| formula | space group | theory | result |
|---|---|---|---|
| NaTaN₂ | I4̄2d, no. 122 | HSE06 hybrid DFT | theoretical least direct gap 3.87 eV |
| CaCd₄O₅ | P6̄m2, no. 187 | r2SCAN meta-GGA | net magnetic moment 0.00 μB per atom |
| PdIn₁₅As₁₆ | I4̄2m, no. 121 | r2SCAN+rVV10 | formation energy -0.30 eV per atom |
| NaLi₃SiO₄ | I4/m, no. 87 | r2SCAN meta-GGA | shear modulus 31 GPa; Young's modulus 82 GPa |
| LaNiGa₂(131) slab | Cmmm, no. 65 | r2SCAN meta-GGA | adsorption energy of H by r2SCAN -0.67 eV; adsorption energy of CO by r2SCAN -1.924 eV; adsorption energy of H less that of CO by r2SCAN 1.26 eV |
| Nb₃N₂(011̄5) slab | R3̄c, no. 167 | r2SCAN meta-GGA | work function 3.40 eV |
| Zr₃GeO₈ | I4̄2m, no. 121 | r2SCAN meta-GGA | theoretical band gap 4.60 eV |
| YMoB₃ | P2₁/m, no. 11 | r2SCAN meta-GGA | bulk modulus 204 GPa |